the study of a defect in HSE06 (on r2SCAN's structures) gives Be-site Ga in monoclinic ZnBeSi2N4 [Pc, no. 7] a HSE06 depth of the Ga donor level below the CBM of 0.81 eV, an E_A − E_VBM of the defect (HSE06) of 5.22 eV and a depth of the deepest CTL from the closest band edge (HSE06 hybrid functional) of 0.81 eV.